ordered Hg0.5Zn0.5Se (Pmn2_1), neutral Se monovacancy (V(Se)) (next to 1 Hg and 3 Zn), 32-atom cell, from the pure elements by LDA (remark: doubtful: it includes the strain energy of another functional's geometry) -> E_f 3.07 eV
ordered Pb3CdSe0.5Te3.5 (Pm), neutral Pb on the Cd site (Pb(Cd)) (next to 6 Te), 32-atom cell, from the pure elements by r2SCAN+rVV10 -> E_f -0.13 eV
Ti6CN (P-31c), neutral Ti monovacancy (V(Ti)), 48-atom cell, from the pure elements by PBEsol -> E_f 3.92 eV
In3Al3P5Sb (Cm), neutral P monovacancy (V(P)) (site 4 of 5), 36-atom cell, from the pure elements by r2SCAN (remark: doubtful) -> E_f 3.38 eV
HfPdZn2 (F-43m), neutral Zn vacancy (next to 4 Hf and 4 Zn), 32-atom cell, from the pure elements by AM05 (remark: doubtful: it includes the strain energy of another functional's geometry) -> E_f 1.23 eV
ordered Mg0.4Cd0.6S (Imm2), neutral Cd on the Mg site (Cd(Mg)), 30-atom cell, from the pure elements by r2SCAN+D3(BJ) -> E_f 1.73 eV
Sr3Ca4Zn (P4/mmm), neutral Ca on the Sr site (Ca(Sr)) (site 2 of 2), 32-atom cell, from the pure elements by PET-MAD-S 1.6 (machine-learned potential) -> E_f -0.03 eV
MnZnSnSe4 (Imma), neutral Zn monovacancy (V(Zn)), 28-atom cell, from the pure elements by r2SCAN -> E_f 1.47 eV
ordered Mg0.5Cd0.5S0.5Te0.5 (Pmm2), neutral Cd monovacancy (V(Cd)), 32-atom cell, from the pure elements by LDA -> E_f 2.83 eV
Y3AuAl3Si2 (P31m), neutral Al monovacancy (V(Al)), 54-atom cell, from the pure elements by r2SCAN+SOC (remark: doubtful: it includes the strain energy of another functional's geometry) -> E_f 0.70 eV
Pb4AsI5 (P-1), neutral As interstitial (As(i)), 30-atom cell, from the pure elements by LDA (remark: doubtful: it includes the strain energy of another functional's geometry) -> E_f 0.80 eV
Rh2PdZn3 (P4/mmm), neutral interstitial H (H(i)), 24-atom cell, from the pure elements by PET-OMat-S (machine-learned potential) -> E_f 0.20 eV
InGa5AlSb7 (Cm), neutral Sb-on-Ga antisite (site 4 of 5), 28-atom cell, from the pure elements by HSE06 (remark: doubtful: it includes the strain energy of another functional's geometry) -> E_f 2.21 eV
ThCr2Si2-type LaCo2Si2, neutral Si monovacancy (V(Si)), 25-atom cell, from the pure elements by PBEsol -> E_f 3.53 eV
Hf2WIrO8 (Cmmm), neutral O interstitial, 24-atom cell, from the pure elements by r2SCAN+D3(BJ) -> E_f -0.88 eV
Ca2SnBiO6 (R3), neutral Bi on the Ca site (Bi(Ca)) (site 2 of 2), 30-atom cell, from the pure elements by r2SCAN+SOC -> E_f 4.16 eV
ordered W0.75Mo0.25Ru3 (Pmm2), neutral Ru on the W site (Ru(W)) (site 1 of 3), 32-atom cell, from the pure elements by r2SCAN+SOC (remark: doubtful: it includes the strain energy of another functional's geometry) -> E_f -0.01 eV
Ti2RhPtGa2 (P-6m2), neutral Ti monovacancy (V(Ti)), 36-atom cell, from the pure elements by r2SCAN -> E_f 2.32 eV
TiTaNbIr (F-43m), neutral Nb on the Ta site (Nb(Ta)), 32-atom cell, from the pure elements by LDA (remark: doubtful: it includes the strain energy of another functional's geometry) -> E_f 0.13 eV
Hf2Mn3Ga (R-3m), neutral Mn-on-Ga antisite, 24-atom cell, from the pure elements by LDA (remark: doubtful: it includes the strain energy of another functional's geometry) -> E_f 0.37 eV
CaCr2HfO6 (R3), neutral Cr monovacancy (V(Cr)) (site 2 of 2), 40-atom cell, from the pure elements by PBEsol -> E_f 3.48 eV
Fe5Co6Ga (Immm), neutral Fe monovacancy (V(Fe)) (site 1 of 3), 24-atom cell, from the pure elements by MACE-MPA-0 (machine-learned potential) -> E_f 1.98 eV
MnZnFe4O8 (F-43m), neutral interstitial H (H(i)), 28-atom cell, from the pure elements by PBEsol -> E_f 1.32 eV
Mg5Zn (P4/mmm), neutral interstitial H (H(i)), 54-atom cell, Zn-rich by MACE-MPA-0 (machine-learned potential) -> E_f -0.02 eV